ωB97M-V/C-PCM//B3LYP-D4 predicts that Ge–Ge bond oxidation in GeH(GeH3)2-GeH3 (a germanium cluster model) by H2O2 in aqueous solution (+3 explicit H2O, 1 M etchant, 1-step oxidation) (remark: this method missed its lab check; ωB97M-V's barriers for Ge and SiGe are far above those from measured etch rates) has a log10 of the Eyring rate per bond in s⁻¹ (25 °C, 1 mol/L of etchant) of -18.3.
LAK on r2SCAN geometries gives an O atom (of a hydroxyl; neighbours Ga at 1.96 Å (which has 6 O), Zn at 2.07 Å (4 O); H at 0.970 Å; 0.97 Å from the defect) at interstitial H (charge -1; as a hydroxyl; nearest metals Ga at 2.4 Å, Ga at 2.6 Å, Zn at 2.6 Å, Zn at 2.8 Å and Zn at 3.0 Å) in amorphous Ga-Zn oxide (Ga:Zn = 1:2) (remark: such values missed their lab check; a learned potential made the glass; metals trap two of the electrons, and in HSE06 such forms are almost never as stable as charge +1) a quadrupole coupling C_Q of ¹⁷O of -6.47 MHz and a field-gradient asymmetry η of 0.30.
HSE predicts that the (Ge_Zr–Ge_Zr) defect complex in monoclinic ZrO2 (charge +1, spin 1/2, about Ci symmetry, nucleus: Ge with 5 O at 1.82 to 1.96 Å, part of the defect, 1.85 Å from the atom with the most spin, mean of 2 alike) has a net spin on the atom (in its Voronoi cell) of -0.009 electrons, a net s spin on the atom (in its PAW sphere) of -0.004 electrons, a net p spin on the atom (in its PAW sphere) of -0.006 electrons and a net d spin on the atom (in its PAW sphere) of -0.001 electrons.
r2SCAN+rVV10 gives the band of the wag of NH2 bonded to Mo and N (one mode per cell) at the reacting site after the step N2H4 → NHNH2* + H* (N2H4 dissociates at a bond to H) on bare Mo(110) (1.1 nm² cell) (remark: the product may have lower forms) a share of the named motion in the band of 76 %.
r²SCAN gives a Zn atom (bonded to 4 O; 2.91 Å from the defect) at an O vacancy holding two H (charge +2; as one H on metal and a hydroxyl; the missing O was bonded to 3 In and 1 Zn; nearest metals Zn at 1.7 Å, In at 2.0 Å, In at 2.6 Å, In at 3.0 Å and In at 3.6 Å) in non-crystalline In-Zn oxide of metal composition In:Zn = 1:3 (remark: not checked against measurements; a learned potential made the glass; without the cell's charged background, about 0.2 eV higher per unit of positive charge; with the core hole its sign may differ) an initial-state Zn 1s binding-energy shift (relative to its element's mean in the defect-free film) of -0.18 eV and an initial-state Zn 1s binding-energy shift (relative to the same atom without the defect) of 0.09 eV.
HISS predicts that V_Ga near the interface of SiO2 on the polar faces of Al0.25Ga0.75N (interface 1 (SiO2 against metal-polar (0001) Al0.25Ga0.75N), 3.2 Å into Al0.25Ga0.75N, bonded to 4 N) (remark: one site in one model; a broken-symmetry spin state; the same calculation in HSE06 missed its lab check) has an effective correlation energy U (charge 0) of 0.58 eV.
DD-r2SCAN predicts that the (Be_Ga–Zn_Ga) defect complex in wurtzite GaN (P63mc) (spin state with total moment 1 μB for defect charge -1 and 0 μB for defect charge -2) (remark: the pair isn't bound at some charges) has a mass-weighted displacement ΔQ between the charge states (-1/-2) of 2.12 amu^½ Å and a largest displacement of an atom between the charge states (-1/-2) of 0.21 Å.
ωB97M-V/SMD//B3LYP-D4 gives the second transition state in the aqueous cleavage of the Si-O bond of Si(OSiH3)2(CH3)-OSiH3 (a cluster model of a low-k organosilicate) by HF with H3O⁺ (3 further explicit waters, etchant at 1 mol/L, its parts already together, associative path; at this point: H transfer) a Si-O Wiberg bond order (bond to the leaving group) of 0.44, an intrinsic atomic orbital charge on the central Si of 1.79 e and an intrinsic atomic orbital charge on the leaving O of -0.92 e.
r²SCAN predicts that a regular Si-Si bond with added NH near the interface of SiO2 on Si(001) (within non-crystalline SiO2, 0.2 Å from interface no. 2) (remark: one site in one model; shallow levels aren't counted; a lower structure may be missing) has a stable charge across the gap of Si of 0.00 e.
PBEsol ΔSCF on r2SCAN geometries predicts that an N atom (bonded to 5 Ti at 2.04 to 2.10 Å; 2.3 Å from the defect's centre; 2.2 Å into the electrode from the electrode's outer plane) at a Ti vacancy (in the electrode's outer plane) in a stack of monoclinic HfO2(010) between TiN(001) electrodes with 3.7 more O per nm² (remark: atoms' shifts narrowly missed their lab check; one small model of the interface; includes a wider rearrangement of the stack; atoms move off their sites) has a core-level N 1s binding energy (from the Fermi level, calibrated to one measured line) of 396.83 eV, a core-level N 1s binding-energy shift (relative to the mean line inside the electrode without the defect) of -0.55 eV, an initial-state part of the N 1s shift (relative to the mean line inside the electrode without the defect) of -0.52 eV and a final-state (screening) part of the N 1s shift (relative to the mean line inside the electrode without the defect) of -0.03 eV.
TASK gives interstitial H near the interface of amorphous Al2O3 on monolayer MoS2 (0.1 Å into the monolayer MoS2 from interface 2, bonded to 1 O at charge +1, bonded to 1 Al at charge -1) (remark: one site in one model; one charge is only metastable; includes a wider rearrangement of the stack; not converged with the cell's size; the same calculation in HSE06 missed its lab check) a transition level above valence band of monolayer MoS2 (0/-1) of 2.83 eV.
TASK predicts that an O vacancy with added NH near the interface of amorphous Al2O3 on amorphous InGaZn4O7 (0.2 Å into the amorphous Al2O3 from interface 1) (remark: one site in one model; a metastable level in HSE06; the passivant doesn't stay bonded at the defect; the same calculation in HSE06 missed its lab check) has a transition level above valence band of amorphous InGaZn4O7 (-1/-2) of 1.29 eV.
r2SCAN ΔSCF on r2SCAN+rVV10 geometries gives a C atom (in a molecule with no bond to the surface; bonded to 3 H and C; one of 3 alike) of intact adsorbed PEt3 on silanol-terminated SiO2 (α-cristobalite, (101) face) with 4.9 single ≡Si–OH sites per nm² (adsorbed at a surface density of 0.61 × 10¹⁴ per cm²) (remark: its lab check passed, but had no case like this) a core-level C 1s binding energy (from the vacuum level of the adsorbate-free surface, calibrated to one measured line) of 290.33 eV.
LAK on r2SCAN geometries predicts that an O atom (neighbours In at 2.09 Å (which has 6 O), In at 2.13 Å (6 O), In at 2.13 Å (6 O); 2.45 Å from the defect) at an O vacancy holding one H (charge -1; as H on metal; the missing O was bonded to 4 In; nearest metals In at 1.6 Å, In at 2.0 Å, In at 2.3 Å, In at 2.7 Å and In at 3.8 Å) in amorphous mixed oxide of indium, gallium and zinc in the atomic proportions 4:1:1 (remark: such values missed their lab check; a learned potential made the glass; it may ionize in a larger cell; metals trap two of the electrons, and in HSE06 such forms are almost never as stable as charge +1) has a quadrupole coupling C_Q of ¹⁷O of 4.83 MHz and a field-gradient asymmetry η of 0.33.
GGA-PBEsol gives the Si vacancy on Mo/Si-terminated C11b MoSi2(103) (ideal cut) (remark: the same calculation in r2SCAN missed its lab check on pure metals' adatoms; this ideal face wouldn't be stable in equilibrium; may not be converged with the cell's size) an activation energy of diffusion, formation plus migration (along [010], stoichiometric crystal at 300 °C) of 2.50 eV and an activation energy of diffusion, formation plus migration (across [010], stoichiometric crystal at 300 °C) of 3.36 eV.
optB88-vdW//rev-vdW-DF2 predicts that the elementary step Al(CH3)2Cl2* + RuCl3* → Ru(CH3)Cl3* + Al(CH3)Cl2* on Al/Ru-terminated RuAl(110) (remark: the same calculation in rev-vdW-DF2 missed its lab check; a bond is so stretched that an adsorbate may be little more than its pieces; close to its periodic image, so may depend on the cell's size; only an estimate, as no saddle converged; the top lies below the separated reactants or products) has an activation barrier from the separately adsorbed reactants of -0.02 eV.
rev-vdW-DF2 gives the band of the Si-C stretch of CH3 bonded to Si (mixed with the rock of CH3 bonded to Si; 3 modes per cell) at the reacting site after the step N-H* + SiMe3(NMe2) → N-SiMe3* + HNMe2 on β-Si3N4(10-10) (NH2: 4.5 nm⁻², NH: 4.5 nm⁻²) (computational cell 1.3 nm² in area) (remark: not checked against measurements; the product may have lower forms) an infrared intensity (per cell, field normal to the surface) of 6.4 km/mol.
ωB97M-V/C-PCM//B3LYP-D4 gives Si-B bond breaking in the B-doped Si model anion SiF3-BH3⁻ by HF2⁻ in aqueous solution (3 additional explicit H₂O, etchant at 1 mol L⁻¹, associative reaction path) (remark: this method missed its lab check; continuum solvation is poor at so high a charge) a Gibbs energy barrier at 25 °C (largest rise from the reactants or any minimum reached first) of 117.7 kJ/mol and a log10 of the Eyring rate per bond in s⁻¹ (25 °C, 1 mol/L of etchant) of -7.8.
HSE06 on r2SCAN+rVV10 geometries gives Be-doped antipolar orthorhombic Pbca HfO2 with 3.12% Be on the cation sites and 1.56% charge-compensating O vacancies on the O sites (epitaxially strained to the (111) plane of the polar phase at 0% biaxial strain, in its own lowest-energy orientation, single Hf31BeO63 SQS) (remark: not checked against measurements) an energy relative to the polar Pca21 film of -5.4 meV per formula unit.
HSE gives Sn on Hf's site next to interstitial Li in monoclinic HfO2 (P21/c) (charge 0, spin 1/2, about C1 symmetry, nucleus: Hf with 7 O at 2.03 to 2.27 Å, 3.94 Å from the atom with the most spin) (remark: this charge is never the stable one) a net spin on the atom (in its Voronoi cell) of 0.012 electrons and a net d spin on the atom (in its PAW sphere) of 0.013 electrons.
optB88-vdW//rev-vdW-DF2 gives the reaction Mo((CH3)3CN)2* → Mo((CH3)3CN)* + (CH3)3CN* on Mo/N-terminated β-Mo2N(001) (remark: this method puts whole depositions too far uphill; the program warned about an electronic state) a reaction energy (each species adsorbed separately) of 1.23 eV.
ωB97M-V/SMD//B3LYP-D4 predicts that F⁻-mediated splitting of SiH2(OH)-Ge(SiH3)3 (SiGe model cluster) at its Si–Ge bond under aqueous conditions (3 additional explicit H₂O, etchant at 1 mol L⁻¹, associative reaction path) (remark: this method missed its lab check) has a Gibbs energy of the reactant complex relative to the separated reactants (25 °C) of 20.5 kJ/mol, a Gibbs energy of the first transition state relative to the separated reactants (Si-F forms, 25 °C) of 32.8 kJ/mol, a Gibbs energy of the third transition state relative to the separated reactants (H transfer, 25 °C) of 17.7 kJ/mol and a Gibbs energy of the product complex relative to the separated reactants (25 °C) of -39.8 kJ/mol.
r2SCAN + T-matrix gives Ni_i in AlSb (F-43m) (zero net charge) (remark: not checked against measurements) a lowest resonant phonon-scattering frequency (sharp or broad, from the scattering phase shifts) of 1.8 THz.
LAK on r2SCAN geometries predicts that an O atom (bonded to 2 In and 1 Ga; 3.49 Å from the defect) at an O vacancy (charge +2; the missing O was bonded to 3 In; nearest metals In at 2.2 Å, In at 2.3 Å, In at 2.4 Å, Ga at 3.6 Å and Ga at 3.8 Å) in amorphous In-Ga oxide (In:Ga = 3:1) (remark: such values missed their lab check; a learned potential made the glass; includes a lasting rearrangement of the glass) has a quadrupole coupling C_Q of ¹⁷O of 3.78 MHz.
r2SCAN on HSE06 geometries gives F on C's site next to vanadium (V, which isn't a vacancy) on Si's site in 4H-SiC (P63mc) (4H polytype, charge 0, spin 1, on the hexagonal site of Si and the quasi-cubic site of C, about Cs symmetry, nucleus: C with 3 Si at 1.85 to 1.86 Å and 1 V at 1.99 Å, 1.99 Å from the atom with the most spin) (remark: in a test radical the isotropic part was over 25% off the all-electron value) an isotropic ¹³C hyperfine coupling a of -13.1 MHz and an axial ¹³C hyperfine coupling b (A∥ = a + 2b) of -0.73 MHz.
ωB97M-V/SMD//B3LYP-D4 predicts that the splitting of the silicon model compound SiH2(SiH3)-SiH3 at the Si-Si bond by the F⁻ anion in water (6 additional explicit H₂O, etchant at 1 mol L⁻¹, associative reaction path) (remark: this method missed its lab check) has a Gibbs energy barrier at 25 °C (largest rise from the reactants or any minimum reached first) of 100.3 kJ/mol, a log10 of the Eyring rate per bond in s⁻¹ (25 °C, 1 mol/L of etchant) of -4.8 and a log10 of the second-order Eyring rate constant per bond in L mol⁻¹ s⁻¹ (25 °C, dilute limit) of -4.8.
r²SCAN predicts that an O atom (bonded to 3 Ga; 3.45 Å from the defect) (the higher in shift of 2 such) at an O vacancy with one H 2.4 Å away (charge -1; as H on metal; the missing O was bonded to 4 Ga; the metals nearest to the vacant site are Ga at 1.2 Å, Ga at 1.5 Å, Ga at 3.2 Å, Ga at 3.4 Å and Ga at 3.4 Å) in am-Ga2O3 (remark: not checked against measurements; a learned potential made the glass; metals trap two of the electrons; without the cell's charged background, about 0.2 eV higher per unit of positive charge; with the core hole its sign may differ) has an initial-state O 1s binding-energy shift (relative to its element's mean in the defect-free film) of -0.12 eV and an initial-state O 1s binding-energy shift (relative to the same atom without the defect) of -0.39 eV.
RPBE on rescaled r2SCAN geometries gives an extra He atom in amorphous TaN (in one cell, at the most stable site, with nearby atoms N 2.16, N 2.30, N 2.33, N 2.41, Ta 2.49, Ta 2.65, Ta 2.97, Ta 3.01, Ta 3.06, Ta 3.09 Å away, without zero-point energy) (remark: not checked against measurements; a learned potential made the glass) a solution energy at the most stable site (per atom, from He gas) of 1.10 eV.
harmonic transition-state theory on RPBE//rev-vdW-DF2 gives the dissociation of adsorbed Al(C2H5)3 into adsorbed Al(C2H5)2 and C2H5 on the Al/Sc-terminated Al3Sc(111) surface bearing 2.5 acetylacetonate (acac) per nm² (2.03 nm² cell, acac: acetylacetonate) (remark: the layer rearranges into a higher form than its reference, and a lower one may exist; any barrier to entering the layer is left out; may be too fast, as any rise to the separated fragments isn't counted) a log10 of the reaction probability per collision from the gas (300 °C, if the layer doesn't block it) of -25.6.
optB88-vdW//rev-vdW-DF2 gives O atom adsorbed on Ir(211) at an O precoverage of 5.5 nm⁻² (slab area 1.82 × 10⁻¹⁴ cm² per cell) (remark: the same calculation in rev-vdW-DF2 missed its lab check on clean surfaces; the search may have missed a lower arrangement of the layer; the clean surface's cell may differ in width) a change in adsorption energy from the clean surface (positive if weaker) of 1.05 eV.
harmonic transition-state theory on rev-vdW-DF2 predicts that the reaction SiHCl3* → SiHCl2* + Cl* on Si-terminated C54-TiSi2(111) precovered with 5.9 I per nm² (1.36 nm² cell) (remark: this method missed its lab check on clean surfaces' barriers; the layer has a lower arrangement that the search missed; the surface itself rearranges; only an estimate, as no saddle converged) has a log10 of the forward rate constant in s⁻¹ (200 °C) of -6.5, a log10 of the forward rate constant in s⁻¹ (300 °C) of -3.4, a log10 of the forward rate constant in s⁻¹ (400 °C) of -1.2 and a log10 of the reaction probability per collision from the gas (300 °C, if the layer doesn't block it) of -16.4.
rev-vdW-DF2 predicts that the reaction Cu(hfac)(cod)(g) + 3/2 [Al(N(CH3)2)3]2(g) + 7/2 H2(g) → CuAl2(s) + Al(N(CH3)2)2(hfac)(g) + cod(g) + 7 HN(CH3)2(g) (cod: 1,5-cyclooctadiene, hfac: hexafluoroacetylacetonate) (remark: this method missed its lab check, putting depositions too far uphill) has an electronic reaction energy of 2.12 eV, a reaction free energy with each gas at 1 bar (200 °C) of -0.60 eV, a reaction free energy with each gas at 1 bar (300 °C) of -1.26 eV and a reaction free energy with each gas at 1 bar (400 °C) of -1.90 eV.